First-principles data

[r2SCAN+rVV10 with HSE06 band edges] R-3m KYS2(10-14)/P6_3/mmc MoSe2(0001) heterojunction: valence band offset ΔEv (positive if lower in MoSe2) = -0.256 eV, conduction band offset ΔEc (positive if lower in MoSe2) = 1.59 eV
[r2SCAN+rVV10 with HSE06 band edges] Pm-3m SrTiO3(100) on I4/mmm BaO2(001): valence band offset ΔEv (positive if lower in BaO2) = -0.613 eV, conduction band offset ΔEc (positive if lower in BaO2) = -1.13 eV
[r2SCAN+rVV10 with HSE06 band edges] Pnma SrIn2O4(100) on P63/mmc GaSe(0001): valence band offset ΔEv (positive if lower in GaSe) = 0.0136 eV, conduction band offset ΔEc (positive if lower in GaSe) = 1.71 eV
[r2SCAN+rVV10 with HSE06 band edges] P-3m1 SrZn2As2(10-11)/P-62m SrP(10-10) heterojunction: valence band offset ΔEv (positive if lower in SrP) = -0.0171 eV, conduction band offset ΔEc (positive if lower in SrP) = -0.0655 eV
[r2SCAN+rVV10 with HSE06 band edges] Pa-3 SrN2O6(100) on Pnma MoO3(100): valence band offset ΔEv (positive if lower in MoO3) = 0.416 eV, conduction band offset ΔEc (positive if lower in MoO3) = 2.99 eV
[r2SCAN+rVV10 with HSE06 band edges] P6_3mc MgTe(10-10)/P-3m1 SrMg2Bi2(10-11) heterojunction: valence band offset ΔEv (positive if lower in SrMg2Bi2) = -1.69 eV, conduction band offset ΔEc (positive if lower in SrMg2Bi2) = 0.856 eV
[r2SCAN+rVV10 with HSE06 band edges] F-43m ScPdSb(110)/Fm-3m Xe(110) heterojunction: valence band offset ΔEv (positive if lower in Xe) = 5.08 eV, conduction band offset ΔEc (positive if lower in Xe) = -1.49 eV
[r2SCAN+rVV10 with HSE06 band edges] Fm-3m RbBr(100)/P4/nmm Bi2OS2(001) heterojunction: valence band offset ΔEv (positive if lower in Bi2OS2) = -1.40 eV, conduction band offset ΔEc (positive if lower in Bi2OS2) = 3.02 eV
[r2SCAN+rVV10 with HSE06 band edges] Pmn2_1 Cu2ZnSiS4(010)/P6_3/mmc InSe(0001) heterojunction: valence band offset ΔEv (positive if lower in InSe) = -0.0931 eV, conduction band offset ΔEc (positive if lower in InSe) = 1.49 eV
[r2SCAN+rVV10 with HSE06 band edges] Fm-3m SrTe(100)/F-43m BAs(110) heterojunction, coincidence cell 2: valence band offset ΔEv (positive if lower in BAs) = -0.267 eV, conduction band offset ΔEc (positive if lower in BAs) = 0.177 eV
[r2SCAN+rVV10 with HSE06 band edges] F-43m AlAs(110)/Pnnm FeAs2(010) heterojunction: valence band offset ΔEv (positive if lower in FeAs2) = -0.286 eV, conduction band offset ΔEc (positive if lower in FeAs2) = 0.371 eV
[r2SCAN+rVV10 with HSE06 band edges] P6_3/mmc MoS2(0001)/P-3m1 MgCl2(0001) heterojunction: valence band offset ΔEv (positive if lower in MgCl2) = 3.33 eV, conduction band offset ΔEc (positive if lower in MgCl2) = -2.22 eV
[r2SCAN+rVV10 with HSE06 band edges] Pnma Sb2S3(100)/C2/m Sb2AsS2(20-1) heterojunction: valence band offset ΔEv (positive if lower in Sb2AsS2) = -1.22 eV, conduction band offset ΔEc (positive if lower in Sb2AsS2) = -0.0378 eV
[r2SCAN+rVV10 with HSE06 band edges] Fm-3m Mg2Sn(110)/P2_12_12_1 Ag2SiO3(001) heterojunction: valence band offset ΔEv (positive if lower in Ag2SiO3) = 2.08 eV, conduction band offset ΔEc (positive if lower in Ag2SiO3) = 0.0981 eV
[r2SCAN+rVV10 with HSE06 band edges] Cmcm La3TaO7(100) on Cmc21 Bi2SiO5(100): valence band offset ΔEv (positive if lower in Bi2SiO5) = 0.820 eV, conduction band offset ΔEc (positive if lower in Bi2SiO5) = 2.01 eV
[r2SCAN+rVV10 with HSE06 band edges] P-3m1 Ge2Sb2Te5(0001) on P-3m1 MgI2(0001): valence band offset ΔEv (positive if lower in MgI2) = 2.24 eV, conduction band offset ΔEc (positive if lower in MgI2) = -1.57 eV